Computed values

r2SCAN predicts that ThFe2GaC (Cmcm) has a theoretical density of 9.13 g cm⁻³, an E_compound − E_competing phases of 53 meV per atom, an E_coh per atom of 5.43 eV/atom and a total DOS at the Fermi energy of 0.32 per eV per atom. r2SCAN gives Ce2Mn3CoB12 (Pmm2) a net spin moment of 0.00 μ_B/atom.